Calculated properties

HSE06 run on monoclinic HfO2, Hf vacancy, charge -1, spin 1/2, about C1 symmetry, nucleus: Hf with 7 O at 2.04 to 2.36 Å, 3.3 Å from the atom with the most spin (remark: the state is in doubt; the isotropic part lacks core polarization) finished: principal ¹⁷⁷Hf hyperfine value (smallest in size) = -3.44 MHz, principal ¹⁷⁷Hf hyperfine value (middle in size) = -3.76 MHz, principal ¹⁷⁷Hf hyperfine value (largest in size) = -4.00 MHz
HSE06 run on ordered Hf0.5Zr0.5O2 (Pc), O self-interstitial, polar orthorhombic phase, Hf and Zr in alternate (001) planes, charge -1, spin 1/2, about C1 symmetry, nucleus: Hf with 7 O at 2.06 to 2.22 Å, 2.07 Å from the atom with the most spin (remark: this charge is never the stable one; the isotropic part lacks core polarization) finished: principal ¹⁷⁷Hf hyperfine value (smallest in size) = -11.0 MHz, principal ¹⁷⁷Hf hyperfine value (middle in size) = -11.1 MHz, principal ¹⁷⁷Hf hyperfine value (largest in size) = -12.4 MHz